Computed values

Calculations on Ga substituting for Zn in CaRhZn (C2/m) (1 in 12) with rev-vdW-DF2 yield a density of states within about 0.4 eV of the Fermi level of 0.590 states/eV per atom.
With HSE06 hybrid DFT, we obtain for Pd₆Se₇Cl (Pm) (closely spaced dopants) a density of states within about 0.4 eV of the Fermi level of 0.432 states/eV per atom.
Calculations on a neutral Ta-on-W antisite in TaWMo2 (P4/mmm) (32-atom cell) with r2SCAN meta-GGA yield a density of states within about 0.4 eV of the Fermi level of 0.463 states/eV per atom.
With r2SCAN meta-GGA, we obtain for Bi substituting for Ge in Fe2Pt5Ge (Pbam) (1 in 4) a density of states within about 0.4 eV of the Fermi level of 0.767 states/eV per atom, a net spin moment of the cell of 0.002 μB and a largest spin moment on one atom of 3.385 μB.
With HSE12s, we obtain for a substitutional gold impurity at the silver site (AuAg) in LaAg₃Al₂ (P6/mmm) (5.56% Au doping) a density of states within about 0.4 eV of the Fermi level of 0.483 states/eV per atom.
Calculations on a neutral carbon-on-nitrogen antisite (CN) (site 1 of 3) in ZrNb₃CN₃ (P3m1) (32 atoms/cell) with r2SCAN meta-GGA yield a density of states within about 0.4 eV of the Fermi level of 0.376 states/eV per atom.
Calculations on a substitutional niobium impurity at the tantalum site (NbTa) in ZrTaSe₂Te₂ (P3̄m1) (8.33% Nb doping) with v2-sregTM (remark: doubtful: the cells may differ in a second way, such as a distortion that only some of them made, so their differences needn't come from the stated change) yield a density of states within about 0.4 eV of the Fermi level of 0.392 states/eV per atom.
Calculations on a neutral missing titanium atom (VTi) (14-fold site) in Ti₄CoPd (P4/mmm) (24 atoms/cell) with r2SCAN meta-GGA yield a density of states within about 0.4 eV of the Fermi level of 0.760 states/eV per atom, a spin polarisation near the Fermi level of 11.27 %, a net spin moment of the cell of 5.172 μB and a largest spin moment on one atom of 1.329 μB.
With r2SCAN meta-GGA, we obtain for Zn substituting for Pd (12-fold site) in Pd5InGe (P4/mmm) (1 in 20) a density of states within about 0.4 eV of the Fermi level of 0.225 states/eV per atom.
Calculations on a neutral missing zirconium atom (VZr) (site 4 of 4) in Zr₄NbCN₄ (R3m) (30 atoms/cell) with r²SCAN+D3(BJ) yield a density of states within about 0.4 eV of the Fermi level of 0.253 states/eV per atom.
With r2SCAN meta-GGA, we obtain for CaIrB (C2/m) a density of states within about 0.4 eV of the Fermi level of 0.262 states/eV per atom.
With DFT (PBEsol), we obtain for Pb substituting for Pd (next to 4 Co, 4 Fe and 4 Pd) in Fe2Co2Pd3Ni (P2/m) (1 in 12) a density of states within about 0.4 eV of the Fermi level of 0.973 states/eV per atom, a spin polarisation near the Fermi level of -66.57 %, a net spin moment of the cell of 43.04 μB and a largest spin moment on one atom of 2.898 μB.
Calculations on a neutral missing niobium atom (VNb) in PdNb₂S₆ (C2/m) (27 atoms/cell) with rVV10 yield a density of states within about 0.4 eV of the Fermi level of 0.265 states/eV per atom.
Calculations on ordered V₆Zn₁.₅Hg₀.₅N (I4mm) with DFT (PBEsol) yield a density of states within about 0.4 eV of the Fermi level of 0.821 states/eV per atom and an energy of mixing from V6Zn2N and V6Hg2N in the P4/mmm structure of -5.577 meV/atom.
Calculations on a substitutional chromium impurity at the vanadium site (Cr_V) in VPt₂S₆ (P3̄m1) (on 1 of 4 sublattice sites) with r²SCAN+rVV10 yield a density of states within about 0.4 eV of the Fermi level of 0.269 states/eV per atom, a spin polarisation near the Fermi level of 65.35 %, a net spin moment of the cell of 5.562 μB and a largest spin moment on one atom of 2.825 μB.
Calculations on PtCu₆ (P1̄) with r2SCAN meta-GGA yield a density of states within about 0.4 eV of the Fermi level of 0.324 states/eV per atom.